First-principles data

At the PBEsol + Boltzmann transport with a constant mean free path level, Ru3Sn7 (#229) (r2SCAN lattice parameters and atomic positions) (remark: the same calculation in r2SCAN missed its lab check) shows an ordinary Hall effect (OHE) coefficient at 295 K (weak field, negative for electrons) of 11.7 ×10⁻¹⁰ m³/C.
According to optB88-vdW//rev-vdW-DF2, the CH3NC(CH3)(O)NCH3* fragmentation step giving CH3NC(CH3)O* + CH3N* on an Ru(10-11) slab (remark: not checked against measurements) has a ΔEr (each adsorbed species calculated separately) of -1.33 eV.
At the optB88-vdW on rev-vdW-DF2 geometries level, an ordered monolayer of the amine C8H19N (R-NH2 → RNH2*, R = octyl) on bare Mo(110) substrate (grafting density 4.77 molecules/nm², 1 per simulation cell) (remark: this kind of calculation missed its lab check; such changes were mostly too negative; noisy by about 0.05 eV) shows a ΔΦ of -2.71 eV.
At the r2SCAN meta-GGA level, an O atom (bonded to 1 In and 2 Ga; 3.03 Å from the defect) at an O vacancy holding one H (charge -1; as H on metal; the missing O was bonded to 2 In and 1 Ga; nearest metals Ga at 1.8 Å, In at 1.8 Å, In at 2.0 Å, Ga at 3.2 Å and Ga at 3.2 Å) in amorphous In-Ga-Zn-O (In:Ga:Zn = 1:3:2) (remark: such values missed their lab check; a learned potential made the glass; it may ionize in a larger cell; metals trap two of the electrons, and in HSE06 such forms are almost never as stable as charge +1) shows a ¹⁷O NMR quadrupolar coupling parameter C_Q of 5.56 MHz and an asymmetry parameter η of the electric field gradient tensor of 0.63.
According to r2SCAN+rVV10, iPrOH adsorbed on bare Si(100), with buckled dimers (p(2×2)) (intact molecule, surface coverage 0.85 nm^-2) has a shortest bond length between an O atom of the adsorbate and an Si atom of the surface of 1.86 Å, a largest adsorption-induced change in C-O bond length of 0.071 Å and a maximum adsorption-induced C–C bond length change of -0.015 Å.
According to PBEsol ΔSCF on r2SCAN+rVV10 geometries, an O atom (bonded to H and C, and to Hf of the surface; donating an H bond to O) of intact adsorbed MeOH on OH-terminated m-HfO2(-111) (terminal OH: 2.3 nm⁻², bridging OH: 2.3 nm⁻²) (0.76 nm⁻² coverage) (remark: not checked against measurements) has an O 1s core-level shift (CLS) with respect to O bonded to H and C in gas-phase MeOH of -1.18 eV.
At the r2SCAN meta-GGA level, an O atom (bonded to 2 In and 1 Zn; 3.93 Å from the defect) at interstitial H (charge -1; as a hydroxyl; nearest metals Zn at 2.5 Å, Zn at 2.5 Å, Ga at 2.7 Å, In at 2.9 Å and Ga at 3.0 Å) in InGaZnO4 with an amorphous structure (remark: such values missed their lab check; a learned potential made the glass; it may ionize in a larger cell; metals trap two of the electrons, and in HSE06 such forms are almost never as stable as charge +1) shows a ¹⁷O NMR quadrupolar coupling parameter C_Q of 4.88 MHz and an asymmetry parameter η of the electric field gradient tensor of 0.59.
According to harmonic transition-state theory on RPBE//rev-vdW-DF2, WOCl4* → WCl4* + O* on W(110) (remark: it probably has a faster way to split) has a decadic logarithm of the forward rate coefficient in s⁻¹ at 200 °C of 11.8, a decadic logarithm of the forward rate coefficient in s⁻¹ at 300 °C of 11.9, a decadic logarithm of the forward rate coefficient in s⁻¹ at 400 °C of 12.0, a lg(k_rev/s⁻¹) at 300 °C, site-normalised, unit coverages of 3.8 and a log10 of the probability of reaction per surface impingement from the gas at 300 °C of 0.0.
According to DFT (PBEsol), the band of the bend of OH bonded to two Al (the 3rd highest in wavenumber of 4 such; 2 modes per cell) at the reacting site before the step O-H* + SiMe3Cl → O-SiMe3* + HCl on hydroxylated α-Al2O3(0001), with 15.3 bridging OH per nm² (1.4 nm² cell) (remark: such values missed their lab check in r2SCAN+rVV10; less sure, as it couples to atoms that were held) has an intensity-weighted mean harmonic frequency of 779 cm^-1.
At the HSE06 hybrid DFT level, a Cu_i center in α-quartz SiO2 (#154) (charge 0, spin 1/2, about C2 symmetry, nucleus: O with 2 Si at 1.60 to 1.64 Å, 3.56 Å from the atom with the most spin, mean of 2 alike) (remark: this charge is never the stable one) shows a smallest-magnitude principal value of the ¹⁷O hyperfine tensor of -8.45 MHz, a ¹⁷O principal hyperfine coupling constant (middle by magnitude) of -8.56 MHz, a largest-magnitude principal value of the ¹⁷O hyperfine tensor of -13.4 MHz and a core-polarization contribution to the ¹⁷O isotropic hyperfine coupling constant of 0.90 MHz.
At the RPBE ΔSCF on r2SCAN+rVV10 geometries level, an N atom (bonded to N, and to Ir of the surface) of intact adsorbed N2 on bare Ir(111) (coverage 0.98 per nm²) (remark: not checked against measurements) shows a N 1s core-level shift vs. N-bonded N in gaseous N2 (adsorbate-free surface work function added to the binding energy) of -3.88 eV.
According to r2SCAN on r2SCAN+rVV10 geometries, a Wulff-shaped particle of brookite (Pbca) TiO2 (with water at a chemical potential of -1.0 eV from a free molecule's energy at 0 K, from bulk and surface energies alone) (remark: the same calculation in r2SCAN+rVV10 missed its lab check; probably wrong, as the bulk phases come out in the wrong order) has an equivalent sphere diameter above which it is more stable than the rutile (P42/mnm) phase (at that phase's density) of 9.3 nm.
At the ωB97X-D3(BJ) level, gaseous MoO2Cl(NMe2)⁺ (doublet, cation of: chloro(dimethylamido)dioxomolybdenum) shows a Mo–O distance (center to ligand) of 1.650 Å, a Mo–Cl separation of 2.214 Å, a Mo–N separation of 2.089 Å, a θ_Cl-Mo-N of 110 degrees, a smallest angle between Mo–Cl and Mo–O bonds at the same Mo atom of 113 degrees and a ∠(Cl–Mo–O)_max of 114 degrees.
At the B3LYP-D4/C-PCM level, the first transition state in the aqueous cleavage of the Ge-O bond of Ge(OH)3-OSiH3 (a cluster model of SiGe's oxide) by HBr (3 further explicit waters, etchant at 1 mol/L, its parts already together, associative path; at this point: Ge-Br forms and 2 H transfers) shows a Ge–O distance to the leaving group of 1.934 Å, an imag. freq. (abs. value) of 508 cm^-1, a length of the forming Ge–Br bond of 2.601 Å and an angle between the incoming and leaving groups at the reaction center of 175 degrees.
At the r2SCAN+rVV10//rev-vdW-DF2 level, the reaction SiCl3* → SiCl2* + Cl* on Si-terminated C49-TiSi2(021) (axes a < c < b) (remark: the same calculation in rev-vdW-DF2 missed its lab check) shows an Ea from the adsorbed reactant of 0.55 eV.
At the HSE06 hybrid DFT level, a Sn_i center in hexagonal La2O3 (#164) (at the lowest point of the migration energy curve) (remark: a rival form or path lies close; not checked against measurements) shows a P_min (q = +4, EF at VBM), lowest principal value of the elastic dipole tensor Pij (P > 0 for expansion) of 13.0 eV, a middle eigenvalue of the elastic dipole tensor, charge state +4, EF at the valence band maximum (positive for lattice expansion) of 13.0 eV and a largest elastic dipole eigenvalue at charge +4, Fermi energy at the valence-band maximum (positive if the lattice expands) of 34.4 eV.